Computed values

PBE gives the (100) surface of In6Al (space group C2/m) (5.8 Å film) an average nearest-neighbor distance of 3.132 angstrom, a film thickness (nucleus to nucleus) of 4.544 angstrom and a minimum interatomic distance of 3.087 angstrom.
PBE gives a (0001)-oriented film of Co (about 14 Å thick, with Fe for the outermost Co) an average nearest-neighbor distance of 2.477 angstrom, a z_max − z_min of the atomic positions of 12.24 angstrom and a nearest-neighbour distance from a substitution site to the rest of the slab of 2.546 angstrom.